First-principles data

At the r2SCAN level, an O atom (bonded to 2 In and 1 Ga; 2.18 Å from the defect) at interstitial H (charge -1; as a hydroxyl; nearest metals In at 2.5 Å, Ga at 2.6 Å, Ga at 2.7 Å, In at 2.8 Å and Ga at 2.9 Å) in amorphous InGaZnO4 (remark: such values missed their lab check; a learned potential made the glass; metals trap two of the electrons, and in HSE06 such forms are almost never as stable as charge +1) shows a quadrupole coupling C_Q of ¹⁷O of 5.37 MHz and a field-gradient asymmetry η of 0.54.